DFT results

Task: estimate the HSE06-D3(BJ) on r2SCAN+rVV10 geometries result for an antiparallel HfSe₂ homobilayer with the stacking sequence AbC AcB (compressive normal stress of 2 GPa across the layers, letters run bottom to top, capital letters denote anions) (remark: not checked against measurements).
Answer: potential step (top vacuum minus bottom vacuum) 68.1 mV

Q: What does optB86b-vdW give for an antiparallel bilayer of WS2 on MoS2 in AbA BaB stacking (sites lettered from the bottom, anions in capitals, strained to a common lattice) (remark: not checked against measurements)?
A: The potential step (top vacuum minus bottom vacuum) is 34.2 mV, the interlayer shear frequency ωS in the rigid-layer model is 19.8 cm^-1 and the rigid-layer breathing mode frequency is 34.5 cm^-1.

Task: estimate the HSE06-D3(BJ) on r2SCAN+rVV10 geometries result for a parallel bilayer of CdBr2 on InSe in AbbA AbC stacking (sites lettered from the bottom, anions in capitals, strained to a common lattice) (remark: not checked against measurements).
Answer: potential step (top vacuum minus bottom vacuum) 22.0 mV

Q: What does rev-vdW-DF2 give for an Ab Bc-stacked BN bilayer at 0° twist (compressive normal stress of 2 GPa across the layers, letters run bottom to top, capital letters denote anions) (remark: not checked against measurements)?
A: The potential step (top vacuum minus bottom vacuum) is 193.2 mV, the interlayer shear frequency ωS in the rigid-layer model is 43.8 cm^-1, the rigid-layer breathing mode frequency is 112.7 cm^-1 and the change in average atomic-site electrostatic potential from the bottom layer to the top layer is 187.5 mV.